Calculated properties

LDA run on LaNb2Al4 [I4/mmm] finished: density of states within about 0.4 eV of the Fermi level = 0.730 states/eV per atom
optPBE-vdW run on hcp titanium finished: density of states within about 0.4 eV of the Fermi level = 1.356 states/eV per atom
PBEsol run on Rb2OsCl4Br2 [I4/mmm], (101) surface, t_film = 11.6 Å finished: work function = 5.0 eV
r2SCAN run on ScTiCo2 [Fm-3m], (110) surface, t_film = 8.5 Å (remark: doubtful) finished: density of states within about 0.2 eV of the Fermi level = 0.664 states/eV per atom, spin polarisation near the Fermi level = -14.19 %, largest spin moment on one atom = 1.060 μB
PBEsol run on MnCr2GeSe6 [R3] finished: density of states within about 0.4 eV of the Fermi level = 0.446 states/eV per atom, spin polarisation near the Fermi level = 19.43 %, largest spin moment on one atom = 3.353 μB
r²SCAN+SOC run on In2B2As3Sb [Cm], (010) surface, t_film = 9.3 Å finished: ionization energy = 4.7 eV
r2SCAN run on Na2Mn3Cl8 [R-3m] finished: largest spin moment on one atom = 4.538 μB
PET-MAD-S 1.6 (machine-learned potential) run on WTe2 [Pmn21] (remark: doubtful: it includes the strain energy of another functional's geometry) finished: formation energy = -0.1 eV/atom; vs experiment: formation enthalpy -38 kJ/mol (single crystal, 298.15 K, fluorine combustion calorimetry)
HSE06 run on ordered In0.75Al0.25As0.5Sb0.5 [P1], point defect Vac_Al^0, 32-site supercell, all Δμ = 0 relative to the elemental phases (remark: doubtful: it includes the strain energy of another functional's geometry) finished: formation energy = 3.9 eV
r2SCAN run on Rh2NiAl4 [R-3m] finished: volume = 14 Å³/atom
MS1 run on Y2CI2 [P-3m1], sheet, 3 layers finished: electron affinity = 4.4 eV
PBEsol run on LaZrPd2, (110) film, about 7 Å thick (on the ordered crystal's own axes) finished: work function = 3.1 eV